Simulation summary

We ran r2SCAN+U shifted to the HSE06 gap on monoclinic LaMoF6 (#12) and found that its onset of direct absorption at 1 per μm is 4.77 eV, its calculated onset above band gap is 0.49 eV, its onset of direct absorption at 10 per μm is 7.84 eV, its direct absorption at 589 nm is 0.00 per μm and its efficiency of an ideal solar cell 0.5 μm thick by direct absorption is 0.0 %.
We ran r2SCAN shifted to the HSE06 gap on Sc6SeO12 (R-3) and found that its onset of direct absorption at 1 per μm is 4.56 eV, its calculated onset above band gap is 0.01 eV, its onset of direct absorption at 10 per μm is 5.09 eV, its direct absorption at 589 nm is 0.00 per μm and its efficiency of an ideal solar cell 0.5 μm thick by direct absorption is 0.0 %.
When PbAl2O4 (Ama2) is calculated with r2SCAN shifted to the HSE06 gap, the onset of direct absorption at 1 per μm is 5.27 eV, the calculated onset above band gap is 0.01 eV, the onset of direct absorption at 10 per μm is 5.59 eV, the direct absorption at 589 nm is 0.00 per μm and the efficiency of an ideal solar cell 0.5 μm thick by direct absorption is 0.0 %.
We ran r2SCAN+U shifted to the HSE06 gap on orthorhombic FeNbO4 (#33) and found that its onset of direct absorption at 1 per μm is 3.74 eV, its calculated onset above band gap is 0.16 eV, its onset of direct absorption at 10 per μm is 3.95 eV, its direct absorption at 589 nm is 0.00 per μm and its efficiency of an ideal solar cell 0.5 μm thick by direct absorption is 0.4 %.
When Ni2In-type Rb2S (P63/mmc) is calculated with r2SCAN+rVV10 shifted to the HSE06 gap, the onset of direct absorption at 1 per μm is 3.54 eV, the calculated onset above band gap is 0.43 eV, the onset of direct absorption at 10 per μm is 4.39 eV, the direct absorption at 589 nm is 0.00 per μm and the efficiency of an ideal solar cell 0.5 μm thick by direct absorption is 1.9 %.
We ran r2SCAN shifted to the HSE06 gap on tetragonal Fr3MoH8 (#121) and found that its onset of direct absorption at 1 per μm is 2.88 eV, its calculated onset above band gap is 0.13 eV, its onset of direct absorption at 10 per μm is 4.69 eV, its direct absorption at 589 nm is 0.00 per μm and its efficiency of an ideal solar cell 0.5 μm thick by direct absorption is 2.3 %.
We ran r2SCAN shifted to the HSE06 gap on triclinic CuCd2(PO4)2 (#2) and found that its onset of direct absorption at 1 per μm is 4.24 eV, its calculated onset above band gap is 0.13 eV, its onset of direct absorption at 10 per μm is 4.77 eV, its direct absorption at 589 nm is 0.00 per μm and its efficiency of an ideal solar cell 0.5 μm thick by direct absorption is 0.0 %.
We ran r2SCAN+rVV10 shifted to the HSE06 gap on C17H18N2O (P-1) and found that its onset of direct absorption at 1 per μm is 3.59 eV, its calculated onset above band gap is 0.03 eV, its onset of direct absorption at 10 per μm is 3.66 eV, its direct absorption at 589 nm is 0.00 per μm and its efficiency of an ideal solar cell 0.5 μm thick by direct absorption is 1.0 %.